TiSiC2 (R3m), -1% (0001) biaxial strain / PET-MAD-S 1.6+D3(BJ) (machine-learned potential) (remark: without LO-TO splitting) / maximum zone-center phonon frequency (no LO-TO splitting) 809 1/cm
B2 IrAl, at 2.5 GPa / DFT-PBE (remark: without LO-TO splitting) / maximum zone-center phonon frequency (no LO-TO splitting) 286 1/cm
CaSeO4 (I41/a) / DFT-PBEsol (remark: doubtful; without LO-TO splitting) / maximum zone-center phonon frequency (no LO-TO splitting) 831 1/cm
YGa2 (P6/mmm), +2.4% (0001) biaxial strain / DFT-PBEsol (remark: without LO-TO splitting) / maximum zone-center phonon frequency (no LO-TO splitting) 251 1/cm